Calculated properties

Q: What does PET-MAD-S 1.6 (machine-learned potential) give for In4GaP3As2 (space group Cm)?
A: The formation energy is -0.39 eV per atom.

Q: What does r2SCAN give for Pt5Mo (space group #123)?
A: The formation energy is -0.18 eV per atom.

Q: What does SevenNet-l3i5 (machine-learned potential) give for WHf3S6Se2 (space group #12) (remark: doubtful: it includes the strain energy of another functional's geometry)?
A: The formation energy is -1.19 eV per atom.

Q: What does HSE06 give for Zn6Cd2Mg (space group #12) (remark: doubtful: it includes the strain energy of another functional's geometry)?
A: The formation energy is 0.05 eV per atom.

Task: estimate the MACE-MPA-0 (machine-learned potential) result for Zn2LaSi2N (space group #123).
Answer: formation energy -0.25 eV per atom

Q: What does HSE06 give for Zn2AgMgTe4 (space group #40)?
A: The formation energy is -0.51 eV per atom.

Q: What does rev-vdW-DF2 give for InB3N3Sb (space group #156)?
A: The formation energy is -0.43 eV per atom.

Task: estimate the SevenNet-l3i5 (machine-learned potential) result for SnKCsF6 (space group #149).
Answer: formation energy -2.80 eV per atom

Q: What does LDA give for TaCl3Br (space group #12)?
A: The formation energy is -1.61 eV per atom.

Task: estimate the SOGGA result for NbNa2Br4I2 (space group #139).
Answer: formation energy -1.08 eV per atom

Task: estimate the rVV10 result for MoNbTi2Se8 (space group #8).
Answer: formation energy -0.78 eV per atom

Task: estimate the r2SCAN+D3(BJ) result for KBe2BO3F2 (space group R32) (remark: doubtful: it includes the strain energy of another functional's geometry).
Answer: formation energy -3.07 eV per atom

Q: What does PBEsol give for Ni2GdGe2 (space group #139)?
A: The formation energy is -0.75 eV per atom.

Task: estimate the HSE06 result for Rh2Pd3Pt3 (space group C222).
Answer: formation energy 0.02 eV per atom

Q: What does MACE-MPA-0 (machine-learned potential) give for CaAuGa6 (space group P4/mmm)?
A: The formation energy is -0.33 eV per atom.

Task: estimate the PET-OMat-S+D3(BJ) (machine-learned potential) result for SnMg4Te4Se (space group #8).
Answer: formation energy -0.70 eV per atom

Q: What does r2SCAN give for SnZnO3 (space group #155) (remark: doubtful: it includes the strain energy of another functional's geometry)?
A: The formation energy is -1.74 eV per atom.

Q: What does PBEsol give for Rh2NiTi3 (space group #123)?
A: The formation energy is -0.62 eV per atom.

Task: estimate the rev-vdW-DF2 result for In4S4TeSe (space group Cm).
Answer: formation energy -0.52 eV per atom

Task: estimate the LDA result for argyrodite-type Li6PS5Cl.
Answer: formation energy -1.17 eV per atom

Task: estimate the MS0 result for Nb5CoSi2 (space group P-4m2).
Answer: formation energy -0.26 eV per atom

Q: What does PET-OMat-S (machine-learned potential) give for La8P2Te4SeS (space group #12)?
A: The formation energy is -1.76 eV per atom.

Q: What does PBEsol give for Y4SiSe3 (space group I4/mmm)?
A: The formation energy is -1.68 eV per atom.

Task: estimate the PBEsol result for Zn3PbS3Te (space group #160).
Answer: formation energy -0.54 eV per atom